Simulation summary

compound	space group	system	theory	result
BaCaIn₂N₂	Imma	-	r2SCAN	N(E) within ~0.4 eV of EF 0.175 states/eV per atom
HfTiNb₂Se₈	C2/m	-	r2SCAN	N(E) within ~0.4 eV of EF 0.470 states/eV per atom
CaBe	Pmma	-	PBEsol	N(E) within ~0.4 eV of EF 0.763 states/eV per atom; highest phonon frequency at q = 0 for the cell used in the calculation 611.5 cm-1
Sr2Au3Ga	Pmm2	-	HSE06	N(E) within ~0.4 eV of EF 0.455 states/eV per atom
PtAu	P4/mmm	3:3 superlattice	HSE06	N(E) within ~0.4 eV of EF 0.650 states/eV per atom
PtAu2	P-3m1	-	HSE12	N(E) within ~0.4 eV of EF 0.297 states/eV per atom
InGeGaTe₃	C2	-	LDA	N(E) within ~0.4 eV of EF 0.387 states/eV per atom
Pd4Ag	C2/m	-	BLYP	N(E) within ~0.4 eV of EF 1.450 states/eV per atom